We ran r²SCAN on RhPt (I41/amd) and found that its bare conduction-electron plasma energy Ep is 7.99 eV, its lowest principal unscreened plasma frequency is 7.20 eV, its Q_LSP (−ε′/ε″) at 633 nm is 1.2, its solar absorptance of an opaque sample is 17 %, its daylight transmission at 10 nm thickness is 13 % and its width of the hyperbolic frequency range is 0.00 eV.